DFT results

With RPBE ΔSCF on r2SCAN+rVV10 geometries, we obtain for a surface Ir atom (bonded to 9 Ir, and to Mo of the adsorbate; 0.1 Å above the adsorbate-free surface's top heavy atom) beside the adsorbed product of the step MoO2Cl2 → MoOCl2* + O* on bare Ir(111) (coverage 0.98 per nm²) (remark: its lab check passed, but had no case like this; the product may have lower forms) a core-level Ir 4f7/2 binding energy (from the Fermi level, calibrated to one measured line) of 60.78 eV and a core-level Ir 4f7/2 binding-energy shift (relative to the substrate's own line) of -0.03 eV.